crystal & space group & case & functional & result & observed \\
\hline
antiperovskite Mn₄N & - & uniaxial ε_[001] = +1.5%, ε⊥ = 0 & r2SCAN+SOC & net magnetization 2.84 μB per atom & unstrained Mn4N (Pm-3m): saturation moment per atom 0.24 μB (0 K, magnetization) \\
Ca₂Si₃O₈ & C2/m, monoclinic & - & r²SCAN & static εr 10.0 & - \\